Calculated properties

According to PBEsol, an ultrathin sheet of boron nitride (BN) (under an in-plane biaxial strain of +1.5%) has an electron affinity of 1.42 eV. According to PBEsol, Pd3Cd3Sb2 [Pm] (+1% biaxial strain in the (010) plane) has a theoretical energy gap of 0.00 eV. At the r2SCAN level, Ni3SnO6 [R3] shows a largest on-site spin moment of 1.540 μ_B. At the PBEsol level, Sn2WTeS8 [Pmm2] (remark: doubtful: the cells may differ in a second way, such as a distortion that only some of them made, so their differences needn't come from the stated change) shows a volumetric mass density of 4.978 g/cm³, a ⟨dNN⟩ of 2.374 Å, an a-axis lattice constant of 3.301 Å, a lattice parameter b of 9.455 Å, a unit cell dimension c of 8.605 Å and an average of the 6 shortest interatomic distances from the Te site of 2.667 Å.